low-density amorphous InGaZnO4 (5.24 g/cm³), O atom (bonded to 3 In and 1 Zn; 3.27 Å from the defect) at interstitial H (charge +1; as a hydroxyl; nearest metals In at 2.6 Å, In at 2.7 Å, In at 2.7 Å, Zn at 2.7 Å and Zn at 3.6 Å); LAK on r2SCAN geometries (remark: such values missed their lab check; a learned potential made the glass); ¹⁷O quadrupolar coupling constant C_Q: -1.93 MHz